First-principles data

- hexagonal erbium trihydroxide (space group P6₃/m): r2SCAN (remark: 4f moments left out) net magnetic moment 0.00 μB/atom
- Cs2HfZrTe6 (space group Fm-3m): r2SCAN net magnetic moment 0.00 μB/atom
- tetragonal Cs₂SnI (space group I4̄): r2SCAN+rVV10 net magnetic moment 0.00 μB/atom
- trigonal BaYFe₃O₇ (space group P312): r2SCAN net magnetic moment 0.00 μB/atom
- rhombohedral LiNi₂O₄ (space group R3̄m): r2SCAN+U net magnetic moment 0.00 μB/atom
- monoclinic Ra₂AcNbO₆ (space group C2/m): r2SCAN net magnetic moment 0.00 μB/atom
- monoclinic Ca₄MnO₅ (space group P2/m): r2SCAN+U net magnetic moment 0.00 μB/atom
- tetragonal LaRuRhP₂ (space group P4/nmm): r2SCAN (remark: the magnetic order is undecided) net magnetic moment 0.05 μB/atom
- hexagonal LiNbB₄ (space group P6/mmm): r2SCAN net magnetic moment 0.00 μB/atom
- monoclinic NaPt₂As₂ (space group P2₁/m): r2SCAN net magnetic moment 0.00 μB/atom
- orthorhombic NaCaMgPt₂ (space group Imm2): r2SCAN net magnetic moment 0.00 μB/atom
- tetragonal NaVO₂F₂ (space group I4₁md): r2SCAN+rVV10 net magnetic moment 0.00 μB/atom
- tetragonal LiFePt₂ (space group P4/mmm): r2SCAN net magnetic moment 0.00 μB/atom
- LiBF4 (space group P3121): r2SCAN net magnetic moment 0.00 μB/atom
- monoclinic dipotassium hexabromoplatinate (space group P2₁/c): r2SCAN+rVV10 net magnetic moment 0.00 μB/atom
- orthorhombic LuCoZnGa₄ (space group Cmmm): r2SCAN net magnetic moment 0.00 μB/atom